With DFT-PBEsol, we obtain for InPd6 (R-3) a formation energy of -0.13 eV/atom.
Calculations on IrLi5O4 (C2/m) with WC (remark: doubtful: it includes the strain energy of another functional's geometry) yield a formation energy of -1.55 eV/atom.
With DFT-r2SCAN, we obtain for Sn4Au2Ag (R-3m) a formation energy of -0.04 eV/atom.
With DFT-HSE06, we obtain for V4C2InSn (P-6m2) a formation energy of -0.44 eV/atom.
Calculations on Mg2Hg3S2Te3 (R3m) with TM (remark: doubtful: it includes the strain energy of another functional's geometry) yield a formation energy of -0.43 eV/atom.
With OFR2, we obtain for GaTlLi2Se4 (Aem2) (remark: doubtful: it includes the strain energy of another functional's geometry) a formation energy of -0.78 eV/atom.
Calculations on Ta2NiSe6 (C2/m) with optPBE-vdW (remark: doubtful: it includes the strain energy of another functional's geometry) yield a formation energy of -0.64 eV/atom.
With SevenNet-0 (machine-learned potential), we obtain for AlNi2 (I4/mcm) a formation energy of -0.26 eV/atom.
With BEEF-vdW, we obtain for HfTiPtS6 (Cm) (remark: doubtful: it includes the strain energy of another functional's geometry) a formation energy of -1.07 eV/atom.
Calculations on Ti2TeSe (P-6m2) with BEEF-vdW yield a formation energy of -0.76 eV/atom.
With DFT-HSE06, we obtain for In2BP2As (Cm) a formation energy of -0.10 eV/atom.
With DFT-HSE06, we obtain for CaBaSeTe (R3m) a formation energy of -2.05 eV/atom.